Calculated properties

According to SevenNet-0 (machine-learned potential), Ti3NbN4 (Pmm2) has a formation energy per atom of -1.42 eV atom⁻¹.
At the HSE06 hybrid DFT level, Mg2ScNbO6 (Fm-3m) shows a formation energy per atom of -2.51 eV atom⁻¹.
According to revTPSS, InGa3PSb3 (P3m1) (remark: doubtful: it includes the strain energy of another functional's geometry) has a formation energy per atom of -0.05 eV atom⁻¹.
At the PBEsol+D3(BJ) level, SOI2 (P2_1/m) shows a formation energy per atom of -0.66 eV atom⁻¹.
According to r2SCAN meta-GGA, Cs2LiSb (F-43m) has a formation energy per atom of -0.42 eV atom⁻¹.
At the PET-MAD-S 1.6 (machine-learned potential) level, ZrNb5 (C2/m) shows a formation energy per atom of 0.03 eV atom⁻¹.
At the DFT-LDA level, Zn4STe3 (Amm2) (remark: doubtful: it includes the strain energy of another functional's geometry) shows a formation energy per atom of -0.34 eV atom⁻¹.
According to HSE06 hybrid DFT, TaAgGa (P4/nmm) has a formation energy per atom of -0.03 eV atom⁻¹.